DFT results

## U2TlSe6 (Immm, no. 71), (100) surface plane, slab thickness = 3.9 Å
PBEsol+SOC results
work function: 4.3 eV